DFT results

Q: What does hybrid DFT (HSE06) give for B on Ge's site next to a vacancy of Ge in diamond-cubic Ge (space group Fd-3m) (net spin 1 μB at charge -2 and 0 μB at charge -3) (remark: the pair isn't bound at some charges; less sure for a partly filled level; depends on the cell's size)?
A: The mass-weighted displacement ΔQ between the charge states (-2/-3) is 1.70 amu^½ Å and the largest displacement of an atom between the charge states (-2/-3) is 0.07 Å.

Task: estimate the PBEsol (partly with r2SCAN force constants) + T-matrix result for Na on B's site in BN (space group F-43m) (charge +1, 3 unpaired electrons) (remark: not checked against measurements; the defect's scattering is probably a little low; a charged defect's resonance can depend on the cell's size; leaves out scattering by the defect's spin or reorientation; from a small supercell, whose images affect the defect strongly).
Answer: lowest resonant phonon-scattering frequency (sharp or broad, from the scattering phase shifts) 4.9 THz

Q: What does PBEsol ΔSCF on r2SCAN+rVV10 geometries give for an O atom (bonded to C; O-C 1.14 Å; one of 2 alike) of intact adsorbed Mo(CO)6 on bare, unpassivated (100) MgO (adsorption density 0.71 nm⁻²) (remark: not checked against measurements; a bond of the surface opens)?
A: The core-level O 1s binding-energy shift (relative to O bonded to C in gaseous hexacarbonylmolybdenum) is -1.84 eV.

Q: What does ωB97M-V//ωB97X-D3(BJ) give for the gas-phase reaction Al(C2H5)Cl2 + HCl → AlCl3 + C2H6?
A: The reaction enthalpy at 298 K is -144.3 kJ/mol, the Gibbs energy of reaction at 100 °C and 1 bar is -140.0 kJ/mol, the Gibbs energy of reaction at 200 °C and 1 bar is -139.1 kJ/mol, the Gibbs energy of reaction at 300 °C and 1 bar is -138.1 kJ/mol and the Gibbs energy of reaction at 400 °C and 1 bar is -137.0 kJ/mol.